DFT results

Task: estimate the HSE06 hybrid DFT result for CsKI2O6 [Pm] (remark: doubtful: it includes the strain energy of another functional's geometry).
Answer: energy of mixing ΔE_mix (reference states: CsIO3 and KIO3, both in space group Pmn21) 7.015 meV per atom